When B8CaH4O15 (P2_1) is calculated with r²SCAN, the elastic constant (C44) is 53.2 GPa, the elastic constant (C55) is 33.4 GPa, the elastic constant (C66) is 12.6 GPa, the elastic constant (C15) is -3.7 GPa, the elastic constant (C25) is -8.8 GPa and the elastic constant (C35) is -3.6 GPa.